Simulation summary

According to DFT-PBEsol, trigonal NbMoCSi (P3m1, No. 156) has an average DOS within approximately ±0.2 eV of the Fermi level of 0.699 states/eV per atom, an average v_F of 2.752 10⁵ m/s, a Drude ħω_p (rms average over x, y and z) of 3.651 eV, an in-plane Drude plasma frequency of 3.592 eV, an ω_p ∥ c of 3.766 eV and a ρ_0λ averaged over transport directions of 11.97 10⁻¹⁶ Ω m².